Simulation summary

compound  space group  functional  remark  calculated least direct gap [eV]
monoclinic SmNd2Rb3O6  C2/m  HSE06 hybrid DFT  4f levels left out  4.93